PET-OMat-S (machine-learned potential) run on Ga4SeS3, sheet, +1.6% uniaxial strain in its plane, at right angles to a shortest lattice vector, other dimensions held finished: energy relative to the unstrained cell = 1.645 meV/atom, uniaxial stress, positive in tension = 1.105 N/m
DFT-r2SCAN run on CaCdSn6S8 [P-42m] finished: volume = 32 Å³/atom
DFT-PBEsol run on Ag1 Ge1 Zr1 [I4/mmm], +1% uniaxial strain along [110] finished: lattice constant a = 3.894 Å, lattice constant c = 14.26 Å, density = 8.348 g/cm³, mean distance to the nearest neighbour = 2.719 Å, shortest distance from Ge to its first shell of neighbours = 2.709 Å, longest distance from Ge to its first shell of neighbours = 2.811 Å
DFT-PBE run on Co2 O4 Pd1 Pt1 [C2/m], +2% uniaxial strain along [001] (remark: doubtful) finished: energy relative to the unstrained cell = 3.193 meV/atom
PW91 run on Au1 Gd2 Sb4 [P-4m2] finished: magnetic moment = 2.0 μB/atom
PET-OMAD-S (machine-learned potential) run on Hf2TiCN2 [P3m1] finished: shear modulus (Hill average) = 168.2 GPa, Young's modulus (Hill average) = 410.1 GPa, elastic constant C11 = 453.4 GPa, elastic constant C12 = 125.0 GPa, elastic constant C13 = 150.6 GPa, elastic constant C33 = 430.2 GPa
PET-MAD-S 1.6+D3(BJ) (machine-learned potential) run on Al1 N8 Sc1 Y6 [C2/m] finished: volume = 13 Å³/atom
DFT-PBE run on Al1 In1 O3 [R3c] finished: static dielectric constant = 14
DFT-PBEsol run on Ta3W4Ag [Pm], +1% uniaxial strain along [010] finished: density of states within about 0.2 eV of the Fermi level = 0.706 states/eV per atom
r2SCAN+rVV10 run on C1 Pt1 Si1 Sn1 [R3m], at 8 GPa finished: lowest optical phonon at the zone centre (negative if imaginary) = 97.41 cm⁻¹
WC run on Ge1 O4 Sn1 [P2/c] (remark: doubtful) finished: hole mass (harmonic mean over directions) = 0.840 m_e
optB86b-vdW run on Sc4Al3Ru [Im-3m] finished: formation energy = -0.5 eV/atom